DFT results

Q: What does DD-PBE0 on HSE06 geometries give for the complex formed by the N interstitial and a Ta-for-Hf substitution (N_i–Ta_Hf) in monoclinic HfO2 (defect charge +1, electron spin 1/2, point symmetry ~C1) (remark: this charge is never the stable one)?
A: The integrated spin density summed over all Hf sites is 0.02 electrons, the integrated spin density summed over all N sites is 0.54 electrons, the integrated spin density summed over all O sites is 0.46 electrons and the integrated spin density summed over all Ta sites is -0.02 electrons.